Computed values

With r²SCAN+rVV10, we obtain for the reaction MoCl5 → MoCl4* + Cl* at a full inhibitor layer of octylphosphonic acid (bound by OctPO3H2 → PC8H18O3* + ½ H2; 5.0 per nm²) on clean TiN(100) surface (slab cell with a surface area of 1.78 nm²) (remark: not checked against measurements; a product has no bond to the surface, and might desorb) a final-state energy with products adsorbed, relative to reactants at infinite separation of -2.18 eV.
With transition-state theory on rev-vdW-DF2//r²SCAN+rVV10, we obtain for the reaction MoCl5 → MoCl4* + Cl* on (2×2) oxygen-covered Ru(0001) surface (¼ ML in threefold hcp sites) (surface cell area 1.01 nm², p = 10 Pa) (remark: this method missed its lab check on sticking probabilities) a log10 of the net rate per site in s⁻¹ at 150 °C, for this reaction in the absence of competing ones of 4.1, a log10 of the net rate per site in s⁻¹ at 250 °C, for this reaction in the absence of competing ones of 3.9, a log10 of the net rate per site in s⁻¹ at 350 °C, for this reaction in the absence of competing ones of 3.5 and a log10 of the net rate per site in s⁻¹ at 450 °C, for this reaction in the absence of competing ones of 3.1.